Calculated properties

We ran PBEsol on HSE06 geometries on a substitutional hafnium atom (HfC) in C in No. 227 (charge state -1, S = 1/2, approximately D2d symmetry) and found that its combined contribution of all carbon atoms to the net spin magnetisation is 0.71 electrons and its combined contribution of all hafnium atoms to the net spin magnetisation is 0.29 electrons.

When Sc on Si's site in 3C-SiC in F-43m (3C polytype, charge 0, spin 1/2, about C3v symmetry) is calculated with r2SCAN on HSE06 geometries, the combined contribution of all carbon atoms to the net spin magnetisation is 0.86 electrons, the combined contribution of all scandium atoms to the net spin magnetisation is 0.11 electrons and the combined contribution of all silicon atoms to the net spin magnetisation is 0.02 electrons.